First-principles data

bare Mo(110), surface Mo atom (bonded to 10 Mo, and to N of the adsorbate; 0.2 Å above the adsorbate-free surface's top heavy atom) beside intact adsorbed Mo(NMe2)4, coverage 0.89 per nm² by PBEsol ΔSCF on r2SCAN+rVV10 geometries (remark: its lab check passed, but had no case like this; partly dissociated, with a bond stretched by over 18%) => Mo 3d5/2 binding energy (referenced to the Fermi level, calibrated to one measured line) 227.92 eV, XPS chemical shift of Mo 3d5/2 from the substrate component 0.02 eV